First-principles data

compound; space group; functional; remark; calculated band gap [eV]
Rb₂KSbBr₆; Fm-3m, no. 225; HSE; -; 3.6
BiScSe₃; Pnma, no. 62; HSE; -; 1.6
NaIrS₂; R-3m, no. 166; r²SCAN; -; 1.4
SrTeO4; I41/a; HSE; -; 4.3
Na₂MnGeS₄; I-4, no. 82; HSE; -; 3.4
RbIrF₆; R-3m, no. 166; HSE; -; 2.0
Cd3ZnTe4; I-42m; HSE06+D3; -; 1.8
Ag2HgGeSe4; I-42m; r²SCAN; -; 0.0
Sr₂TeF₂; I4/mmm, no. 139; r²SCAN; -; 2.8
LiCdSb; P6₃mc, no. 186; HSE; -; 0.7
K3AlO3; C2/m; HSE; -; 4.6
Hf₂Se₃; C2/m, no. 12; r²SCAN; -; 0.0
CrTiO₄; I4₁md, no. 109; r2SCANh; -; 0.8
rock-salt LuTe; Fm-3m; r²SCAN; -; 0.0
CsNdCdTe₃; Cmcm, no. 63; HSE; 4f levels left out; 2.1
SbHPOBr₃F₆; Pnma, no. 62; r2SCAN+rVV10; -; 4.2